Computed values

Task: estimate the HSE06+D3(BJ) result for MgTaVO2F8 [Cm].
Answer: cell volume per atom 14.7 Å3/atom

Q: What does PET-OMat-S (machine-learned potential) give for monoclinic Ge2BiSbSe5 [Cm, No. 8]?
A: The cell volume per atom is 27.9 Å3/atom.

Q: What does DSH give for cubic Au3VSe4 [P-43m, No. 215] (+1.5% isotropic strain within the (110) plane)?
A: The calculated Eg (direct) is 1.860 eV.

Task: estimate the PBEsol result for hexagonal BaCd2 [P6/mmm, No. 191].
Answer: min. optical phonon freq. at Γ (imag. as negative) 74.84 cm-1